When YSbO4 [P2_1/c, no. 14] is calculated with DFT (r2SCAN), the ⟨V_Bader⟩(Y) is 12.3 Å³, the ⟨V_Bader⟩(Sb) is 9.0 Å³ and the ⟨V_Bader⟩(O) is 13.4 Å³. When C13H12N2O [P-1] is calculated with r2SCAN+SOC, the valence-band spin splitting is 0.00 meV, the linear-in-k valence-band spin-splitting parameter is 0.00 eV Å, the spin splitting of the conduction band is 0.00 meV and the spin-splitting parameter α of the conduction band is 0.00 eV Å. We ran DFT (r2SCAN) on Ti5VC4 [C2/m, no. 12] and found that its elastic tensor component C44 is 32.8 GPa, its elastic tensor component C55 is 96.1 GPa, its elastic tensor component C66 is 128 GPa, its elastic tensor component C15 is -7.2 GPa, its elastic tensor component C25 is 1.4 GPa and its elastic tensor component C35 is -6.8 GPa. When TaGa2 [Cmcm] is calculated with DFT (r2SCAN), the volume-normalised absorption cross-section of a small spherical particle in water over 400–700 nm is 11 μm²/μm³ and the volume-normalised absorption cross-section of a small spherical particle in water over 700–1350 nm is 5.8 μm²/μm³. We ran r2SCAN+rVV10 on Ba2AlSnS5 [Cmc2_1, no. 36] and found that its density of states at the Fermi level with spin-orbit coupling is 0.14 per eV per atom. When NaTlMgI4 [P2_1/m, no. 11] is calculated with r2SCAN+rVV10, the number of electrons in occupied 6s states per Tl atom is 2.0, the occupied Tl 6s band center relative to the valence band maximum is -3.91 eV, the number of electrons in occupied 6p states per Tl atom is 0.9, the number of electrons in occupied 5p states per I atom is 5.6 and the occupied I 5p band center relative to the valence band maximum is -1.28 eV. When ZrTiO4 [P1, no. 1] is calculated with DFT (r2SCAN), the elastic tensor component C24 is -2.7 GPa, the elastic tensor component C25 is -15.7 GPa, the elastic tensor component C26 is 19.1 GPa, the elastic tensor component C34 is 18.9 GPa, the elastic tensor component C35 is -1.4 GPa and the elastic tensor component C36 is 9.6 GPa. When ZrMnAs [P-62m, no. 189] is calculated with DFT (r2SCAN), the elastic tensor component C11 is 213 GPa, the elastic tensor component C12 is 71.0 GPa, the elastic tensor component C13 is 92.8 GPa, the elastic tensor component C33 is 215 GPa and the elastic tensor component C44 is 102 GPa. We ran DFT (r2SCAN) on Ca2LaNbO6 [R3] and found that its hydrostatic pressure coefficient of the energy gap is 7.2 meV/GPa, its computed ∂Eg/∂(ln V) is -0.86 eV, its computed volume deformation potential of the minimum direct band gap is -1.29 eV and its K is 119 GPa. We ran r2SCAN+rVV10 on (C2H6OS)(CH2Cl2) [P-1] and found that its shear modulus is 5.3 GPa, its Young's modulus is 13.6 GPa, its Poisson's ratio ν is 0.27, its density is 1.58 g/cc, its K is 9.7 GPa and its elastic anisotropy index Aᵁ is 2.0. We ran r2SCAN+U on brackebuschite (Pb2MnV2O8(OH)) and found that its number of electrons in occupied 6s states per Pb atom is 1.9, its occupied Pb 6s band center relative to the valence band maximum is -5.84 eV, its number of electrons in occupied 6p states per Pb atom is 0.8, its occupied Pb 6p band center relative to the valence band maximum is -3.87 eV, its number of electrons in occupied 3d states per Mn atom is 4.9 and its occupied Mn 3d band center relative to the valence band maximum is -3.87 eV. We ran hybrid DFT (HSE06) on AgBSe2 [P-1, no. 2] and found that its computed band gap is 2.01 eV.